Simulation summary

We ran transition-state theory with Eckart tunneling on PBE0-D3(BJ)//ωB97X-D3(BJ) on the reaction of SiCl3OCH3 with CH3OH to form SiCl2(OCH3)2 and HCl in the gas phase (remark: the same calculation in ωB97M-V missed its lab check on rates) and found that its base-10 logarithm of the limiting high-pressure rate constant k∞ in cm³ molecule⁻¹ s⁻¹ at 100 °C is -23.5, its base-10 logarithm of the limiting high-pressure rate constant k∞ in cm³ molecule⁻¹ s⁻¹ at 200 °C is -21.7, its base-10 logarithm of the limiting high-pressure rate constant k∞ in cm³ molecule⁻¹ s⁻¹ at 300 °C is -20.6 and its base-10 logarithm of the limiting high-pressure rate constant k∞ in cm³ molecule⁻¹ s⁻¹ at 400 °C is -19.7.
When the gas-phase ligand exchange between Ir(acac)(CO)2 and TiCl4 yielding IrCl(CO)2 and Ti(acac)Cl3 (acac: acetylacetonate) is calculated with transition-state theory with Eckart tunneling on PW6B95-D3(BJ)//ωB97X-D3(BJ) (remark: not checked against measurements), the base-10 logarithm of the limiting high-pressure rate constant k∞ in cm³ molecule⁻¹ s⁻¹ at 100 °C is -18.3, the base-10 logarithm of the limiting high-pressure rate constant k∞ in cm³ molecule⁻¹ s⁻¹ at 200 °C is -17.7, the base-10 logarithm of the limiting high-pressure rate constant k∞ in cm³ molecule⁻¹ s⁻¹ at 300 °C is -17.2 and the base-10 logarithm of the limiting high-pressure rate constant k∞ in cm³ molecule⁻¹ s⁻¹ at 400 °C is -16.9.
When the gas-phase protolysis TaH2Cp2F + HF → TaHCp2F2 + H2 is calculated with transition-state theory with Eckart tunneling on PBE0-D3(BJ)//ωB97X-D3(BJ) (remark: the same calculation in ωB97M-V missed its lab check on rates), the base-10 logarithm of the limiting high-pressure rate constant k∞ in cm³ molecule⁻¹ s⁻¹ at 100 °C is -20.5, the base-10 logarithm of the limiting high-pressure rate constant k∞ in cm³ molecule⁻¹ s⁻¹ at 200 °C is -18.9, the base-10 logarithm of the limiting high-pressure rate constant k∞ in cm³ molecule⁻¹ s⁻¹ at 300 °C is -17.9 and the base-10 logarithm of the limiting high-pressure rate constant k∞ in cm³ molecule⁻¹ s⁻¹ at 400 °C is -17.1.
When the gas-phase insertion pathway from MoOCl3 + SiF2 to MoO(SiClF2)Cl2 is calculated with transition-state theory with Eckart tunneling on PW6B95-D3(BJ)//ωB97X-D3(BJ) (remark: the same calculation in ωB97M-V missed its lab check on rates; in ωB97M-V at 300 °C it's limited by collisions, so only an upper bound; overstated, as the saddle lies below the reactants; may be far slower at low pressure), the base-10 logarithm of the limiting high-pressure rate constant k∞ in cm³ molecule⁻¹ s⁻¹ at 100 °C is -9.5, the base-10 logarithm of the limiting high-pressure rate constant k∞ in cm³ molecule⁻¹ s⁻¹ at 200 °C is -9.5, the base-10 logarithm of the limiting high-pressure rate constant k∞ in cm³ molecule⁻¹ s⁻¹ at 300 °C is -9.4 and the base-10 logarithm of the limiting high-pressure rate constant k∞ in cm³ molecule⁻¹ s⁻¹ at 400 °C is -9.4.
When the reaction of SiH(CH3)3 with PH3 to form CH3SiH(CH3)PH2 and CH4 in the gas phase is calculated with transition-state theory with Eckart tunneling on ωB97M-V//ωB97X-D3(BJ) (remark: this method missed its lab check on rates), the base-10 logarithm of the limiting high-pressure rate constant k∞ in cm³ molecule⁻¹ s⁻¹ at 100 °C is -52.6, the base-10 logarithm of the limiting high-pressure rate constant k∞ in cm³ molecule⁻¹ s⁻¹ at 200 °C is -44.4, the base-10 logarithm of the limiting high-pressure rate constant k∞ in cm³ molecule⁻¹ s⁻¹ at 300 °C is -38.9 and the base-10 logarithm of the limiting high-pressure rate constant k∞ in cm³ molecule⁻¹ s⁻¹ at 400 °C is -35.0.
When the gas-phase protolysis Rh(EtCp)(cod) + N2H4 → Rh(NH2NH)(cod) + EtCpH (EtCpH: 1-ethylcyclopentadiene, cod: 1,5-cyclooctadiene) is calculated with transition-state theory with Eckart tunneling on ωB97M-V//ωB97X-D3(BJ) (remark: this method missed its lab check on rates), the base-10 logarithm of the limiting high-pressure rate constant k∞ in cm³ molecule⁻¹ s⁻¹ at 100 °C is -34.2, the base-10 logarithm of the limiting high-pressure rate constant k∞ in cm³ molecule⁻¹ s⁻¹ at 200 °C is -30.1, the base-10 logarithm of the limiting high-pressure rate constant k∞ in cm³ molecule⁻¹ s⁻¹ at 300 °C is -27.4 and the base-10 logarithm of the limiting high-pressure rate constant k∞ in cm³ molecule⁻¹ s⁻¹ at 400 °C is -25.4.
When the gas-phase ligand exchange Ti(CH3)Cl3 + SiH2Cl2 → TiH(CH3)Cl2 + SiHCl3 is calculated with transition-state theory with Eckart tunneling on CCSD(T)//ωB97X-D3(BJ) (remark: not checked against measurements; its basis overbinds saddles with such heavy atoms, so the barrier is probably too low), the base-10 logarithm of the limiting high-pressure rate constant k∞ in cm³ molecule⁻¹ s⁻¹ at 100 °C is -32.0, the base-10 logarithm of the limiting high-pressure rate constant k∞ in cm³ molecule⁻¹ s⁻¹ at 200 °C is -28.4, the base-10 logarithm of the limiting high-pressure rate constant k∞ in cm³ molecule⁻¹ s⁻¹ at 300 °C is -26.0 and the base-10 logarithm of the limiting high-pressure rate constant k∞ in cm³ molecule⁻¹ s⁻¹ at 400 °C is -24.3.
We ran transition-state theory with Eckart tunneling on r2SCAN-D4//ωB97X-D3(BJ) on the reaction of Si(OCH3)4 with PH3 to form CH3OSi(OCH3)(PH2)OCH3 and CH3OH in the gas phase (remark: the same calculation in ωB97M-V missed its lab check on rates) and found that its base-10 logarithm of the limiting high-pressure rate constant k∞ in cm³ molecule⁻¹ s⁻¹ at 100 °C is -42.1, its base-10 logarithm of the limiting high-pressure rate constant k∞ in cm³ molecule⁻¹ s⁻¹ at 200 °C is -36.0, its base-10 logarithm of the limiting high-pressure rate constant k∞ in cm³ molecule⁻¹ s⁻¹ at 300 °C is -32.0 and its base-10 logarithm of the limiting high-pressure rate constant k∞ in cm³ molecule⁻¹ s⁻¹ at 400 °C is -29.1.
When the reaction of WBr5 with CH3CH2OH to form W(CH3CH2O)Br4 and HBr in the gas phase is calculated with transition-state theory with Eckart tunneling on PBE0-D3(BJ)//ωB97X-D3(BJ) (remark: the same calculation in ωB97M-V missed its lab check on rates; strong spin-orbit coupling is left out), the base-10 logarithm of the limiting high-pressure rate constant k∞ in cm³ molecule⁻¹ s⁻¹ at 100 °C is -14.0, the base-10 logarithm of the limiting high-pressure rate constant k∞ in cm³ molecule⁻¹ s⁻¹ at 200 °C is -14.3, the base-10 logarithm of the limiting high-pressure rate constant k∞ in cm³ molecule⁻¹ s⁻¹ at 300 °C is -14.4 and the base-10 logarithm of the limiting high-pressure rate constant k∞ in cm³ molecule⁻¹ s⁻¹ at 400 °C is -14.5.
We ran transition-state theory with Eckart tunneling on PW6B95-D3(BJ)//ωB97X-D3(BJ) on the gas-phase insertion MoHCp(CO)3 + SiH2 → Mo(SiH3)Cp(CO)3 (remark: the same calculation in ωB97M-V missed its lab check on rates; a lower saddle may exist; one step's saddle wasn't found in DFT; overstated, as the saddle lies below the reactants; may be far slower at low pressure) and found that its base-10 logarithm of the limiting high-pressure rate constant k∞ in cm³ molecule⁻¹ s⁻¹ at 100 °C is -9.4, its base-10 logarithm of the limiting high-pressure rate constant k∞ in cm³ molecule⁻¹ s⁻¹ at 200 °C is -9.3, its base-10 logarithm of the limiting high-pressure rate constant k∞ in cm³ molecule⁻¹ s⁻¹ at 300 °C is -9.3 and its base-10 logarithm of the limiting high-pressure rate constant k∞ in cm³ molecule⁻¹ s⁻¹ at 400 °C is -9.3.
When the gas-phase insertion pathway from RuCl2(CO)3 + SiCl2 to Ru(SiCl3)Cl(CO)3 is calculated with transition-state theory with Eckart tunneling on PBE0-D3(BJ)//ωB97X-D3(BJ) (ωB97X-V for some structures) (remark: the same calculation in ωB97M-V missed its lab check on rates; in ωB97M-V at 300 °C it's limited by collisions, so only an upper bound; overstated, as the saddle lies below the reactants; may be far slower at low pressure), the base-10 logarithm of the limiting high-pressure rate constant k∞ in cm³ molecule⁻¹ s⁻¹ at 100 °C is -9.6, the base-10 logarithm of the limiting high-pressure rate constant k∞ in cm³ molecule⁻¹ s⁻¹ at 200 °C is -9.5, the base-10 logarithm of the limiting high-pressure rate constant k∞ in cm³ molecule⁻¹ s⁻¹ at 300 °C is -9.5 and the base-10 logarithm of the limiting high-pressure rate constant k∞ in cm³ molecule⁻¹ s⁻¹ at 400 °C is -9.5.
When the gas-phase oxidative addition Ru(PhEt) + HF → RuH(PhEt)F (PhEt: ethylbenzene) is calculated with transition-state theory with Eckart tunneling on r2SCAN-D4//ωB97X-D3(BJ) (ωB97X-V for some structures) (remark: the same calculation in ωB97M-V missed its lab check on rates; needs a change of spin, so may be far slower; may be far slower at low pressure; a path in another spin may be far faster), the log₁₀ k∞ at 100 °C (triplet PES, k∞ in cm³ molec⁻¹ s⁻¹) is -11.5, the log₁₀ k∞ at 200 °C (triplet PES, k∞ in cm³ molec⁻¹ s⁻¹) is -11.7, the log₁₀ k∞ at 300 °C (triplet PES, k∞ in cm³ molec⁻¹ s⁻¹) is -11.8 and the log₁₀ k∞ at 400 °C (triplet PES, k∞ in cm³ molec⁻¹ s⁻¹) is -11.8.
When the reaction of WBr5 with CH3OH to form W(CH3O)Br4 and HBr in the gas phase is calculated with transition-state theory with Eckart tunneling on PBE0-D3(BJ)//ωB97X-D3(BJ) (remark: the same calculation in ωB97M-V missed its lab check on rates; strong spin-orbit coupling is left out), the base-10 logarithm of the limiting high-pressure rate constant k∞ in cm³ molecule⁻¹ s⁻¹ at 100 °C is -14.4, the base-10 logarithm of the limiting high-pressure rate constant k∞ in cm³ molecule⁻¹ s⁻¹ at 200 °C is -14.4, the base-10 logarithm of the limiting high-pressure rate constant k∞ in cm³ molecule⁻¹ s⁻¹ at 300 °C is -14.4 and the base-10 logarithm of the limiting high-pressure rate constant k∞ in cm³ molecule⁻¹ s⁻¹ at 400 °C is -14.4.
When the reaction of SiH3N(CH3)2 with CH3SH to form SiH3SCH3 and HN(CH3)2 in the gas phase is calculated with transition-state theory with Eckart tunneling on PW6B95-D3(BJ)//ωB97X-D3(BJ) (remark: the same calculation in ωB97M-V missed its lab check on rates; part of the path wasn't followed, so the barrier may be higher), the base-10 logarithm of the limiting high-pressure rate constant k∞ in cm³ molecule⁻¹ s⁻¹ at 100 °C is -24.1, the base-10 logarithm of the limiting high-pressure rate constant k∞ in cm³ molecule⁻¹ s⁻¹ at 200 °C is -22.1, the base-10 logarithm of the limiting high-pressure rate constant k∞ in cm³ molecule⁻¹ s⁻¹ at 300 °C is -20.8 and the base-10 logarithm of the limiting high-pressure rate constant k∞ in cm³ molecule⁻¹ s⁻¹ at 400 °C is -19.8.
When the gas-phase ligand exchange TaHBr4 + SiH4 → TaH2Br3 + SiH3Br is calculated with transition-state theory with Eckart tunneling on PW6B95-D3(BJ)//ωB97X-D3(BJ) (remark: not checked against measurements), the base-10 logarithm of the limiting high-pressure rate constant k∞ in cm³ molecule⁻¹ s⁻¹ at 100 °C is -24.8, the base-10 logarithm of the limiting high-pressure rate constant k∞ in cm³ molecule⁻¹ s⁻¹ at 200 °C is -22.4, the base-10 logarithm of the limiting high-pressure rate constant k∞ in cm³ molecule⁻¹ s⁻¹ at 300 °C is -20.9 and the base-10 logarithm of the limiting high-pressure rate constant k∞ in cm³ molecule⁻¹ s⁻¹ at 400 °C is -19.7.
We ran transition-state theory with Eckart tunneling on PW6B95-D3(BJ)//ωB97X-D3(BJ) on the gas-phase oxidative addition RhCl3 + HBr → RhHBrCl3 (remark: the same calculation in ωB97M-V missed its lab check on rates; a ground state's spin is unsure; needs a change of spin, so may be far slower; may be far slower at low pressure; a path in another spin may be far faster) and found that its log₁₀ k∞ at 100 °C (triplet PES, k∞ in cm³ molec⁻¹ s⁻¹) is -20.9, its log₁₀ k∞ at 200 °C (triplet PES, k∞ in cm³ molec⁻¹ s⁻¹) is -19.1, its log₁₀ k∞ at 300 °C (triplet PES, k∞ in cm³ molec⁻¹ s⁻¹) is -17.9 and its log₁₀ k∞ at 400 °C (triplet PES, k∞ in cm³ molec⁻¹ s⁻¹) is -17.0.
We ran transition-state theory with Eckart tunneling on r2SCAN-D4//ωB97X-D3(BJ) on the vapor-phase abstraction reaction of B(CH3)3 with oxygen atoms producing B(CH2)(CH3)2 and OH and found that its base-10 logarithm of the limiting high-pressure rate constant k∞ in cm³ molecule⁻¹ s⁻¹ at 100 °C is -9.3, its base-10 logarithm of the limiting high-pressure rate constant k∞ in cm³ molecule⁻¹ s⁻¹ at 200 °C is -9.5, its base-10 logarithm of the limiting high-pressure rate constant k∞ in cm³ molecule⁻¹ s⁻¹ at 300 °C is -9.7 and its base-10 logarithm of the limiting high-pressure rate constant k∞ in cm³ molecule⁻¹ s⁻¹ at 400 °C is -9.8.
We ran transition-state theory with Eckart tunneling on PW6B95-D3(BJ)//ωB97X-D3(BJ) on the vapor-phase abstraction reaction of Al(CH3)3 with oxygen atoms producing Al(CH2)(CH3)2 and OH (remark: in ωB97M-V at 300 °C it's limited by collisions, so only an upper bound; overstated, as the saddle lies below the reactants; the pair may be trapped as a complex) and found that its base-10 logarithm of the limiting high-pressure rate constant k∞ in cm³ molecule⁻¹ s⁻¹ at 100 °C is -9.2, its base-10 logarithm of the limiting high-pressure rate constant k∞ in cm³ molecule⁻¹ s⁻¹ at 200 °C is -9.2, its base-10 logarithm of the limiting high-pressure rate constant k∞ in cm³ molecule⁻¹ s⁻¹ at 300 °C is -9.1 and its base-10 logarithm of the limiting high-pressure rate constant k∞ in cm³ molecule⁻¹ s⁻¹ at 400 °C is -9.1.
When the gas-phase insertion SiH2I2 + SiF2 → SiHF2SiHI2 is calculated with transition-state theory with Eckart tunneling on r2SCAN-D4//ωB97X-D3(BJ) (remark: the same calculation in ωB97M-V missed its lab check on rates; may be far slower at low pressure), the base-10 logarithm of the limiting high-pressure rate constant k∞ in cm³ molecule⁻¹ s⁻¹ at 100 °C is -24.9, the base-10 logarithm of the limiting high-pressure rate constant k∞ in cm³ molecule⁻¹ s⁻¹ at 200 °C is -22.7, the base-10 logarithm of the limiting high-pressure rate constant k∞ in cm³ molecule⁻¹ s⁻¹ at 300 °C is -21.3 and the base-10 logarithm of the limiting high-pressure rate constant k∞ in cm³ molecule⁻¹ s⁻¹ at 400 °C is -20.2.
We ran transition-state theory with Eckart tunneling on r2SCAN-D4//ωB97X-D3(BJ) on the gas-phase abstraction step [Ru(cymene)(chd)] + CH3 → [Ru(cyclo[C(C(CH3)2)CHCHC(CH3)CHCH])(chd)] + CH4 (chd: 1,3-cyclohexadiene, cymene: p-cymene) (remark: not checked against measurements) and found that its base-10 logarithm of the limiting high-pressure rate constant k∞ in cm³ molecule⁻¹ s⁻¹ at 100 °C is -15.1, its base-10 logarithm of the limiting high-pressure rate constant k∞ in cm³ molecule⁻¹ s⁻¹ at 200 °C is -14.8, its base-10 logarithm of the limiting high-pressure rate constant k∞ in cm³ molecule⁻¹ s⁻¹ at 300 °C is -14.5 and its base-10 logarithm of the limiting high-pressure rate constant k∞ in cm³ molecule⁻¹ s⁻¹ at 400 °C is -14.3.
We ran transition-state theory with Eckart tunneling on PW6B95-D3(BJ)//ωB97X-D3(BJ) on the abstraction reaction HfI4 + GeH3 → HfI3 + GeH3I in the gas phase (remark: not checked against measurements; part of the path wasn't followed, so the barrier may be higher; strong spin-orbit coupling is left out) and found that its base-10 logarithm of the limiting high-pressure rate constant k∞ in cm³ molecule⁻¹ s⁻¹ at 100 °C is -19.3, its base-10 logarithm of the limiting high-pressure rate constant k∞ in cm³ molecule⁻¹ s⁻¹ at 200 °C is -18.1, its base-10 logarithm of the limiting high-pressure rate constant k∞ in cm³ molecule⁻¹ s⁻¹ at 300 °C is -17.3 and its base-10 logarithm of the limiting high-pressure rate constant k∞ in cm³ molecule⁻¹ s⁻¹ at 400 °C is -16.7.
When the gas-phase protolysis SiH2ClN(CH3)2 + HCl → SiHCl2N(CH3)2 + H2 is calculated with transition-state theory with Eckart tunneling on PBE0-D3(BJ)//ωB97X-D3(BJ) (remark: the same calculation in ωB97M-V missed its lab check on rates), the base-10 logarithm of the limiting high-pressure rate constant k∞ in cm³ molecule⁻¹ s⁻¹ at 100 °C is -29.3, the base-10 logarithm of the limiting high-pressure rate constant k∞ in cm³ molecule⁻¹ s⁻¹ at 200 °C is -25.8, the base-10 logarithm of the limiting high-pressure rate constant k∞ in cm³ molecule⁻¹ s⁻¹ at 300 °C is -23.5 and the base-10 logarithm of the limiting high-pressure rate constant k∞ in cm³ molecule⁻¹ s⁻¹ at 400 °C is -21.9.
When the gas-phase ligand exchange BBr3 + GeH4 → BHBr2 + GeH3Br is calculated with transition-state theory with Eckart tunneling on PBE0-D3(BJ)//ωB97X-D3(BJ) (remark: not checked against measurements), the base-10 logarithm of the limiting high-pressure rate constant k∞ in cm³ molecule⁻¹ s⁻¹ at 100 °C is -24.3, the base-10 logarithm of the limiting high-pressure rate constant k∞ in cm³ molecule⁻¹ s⁻¹ at 200 °C is -22.0, the base-10 logarithm of the limiting high-pressure rate constant k∞ in cm³ molecule⁻¹ s⁻¹ at 300 °C is -20.4 and the base-10 logarithm of the limiting high-pressure rate constant k∞ in cm³ molecule⁻¹ s⁻¹ at 400 °C is -19.3.
We ran transition-state theory with Eckart tunneling on PW6B95-D3(BJ)//ωB97X-D3(BJ) on the gas-phase silylation reaction HfI4 + SiHCl3 → Hf(SiCl3)I3 + HI (remark: not checked against measurements) and found that its base-10 logarithm of the limiting high-pressure rate constant k∞ in cm³ molecule⁻¹ s⁻¹ at 100 °C is -37.2, its base-10 logarithm of the limiting high-pressure rate constant k∞ in cm³ molecule⁻¹ s⁻¹ at 200 °C is -32.4, its base-10 logarithm of the limiting high-pressure rate constant k∞ in cm³ molecule⁻¹ s⁻¹ at 300 °C is -29.3 and its base-10 logarithm of the limiting high-pressure rate constant k∞ in cm³ molecule⁻¹ s⁻¹ at 400 °C is -27.1.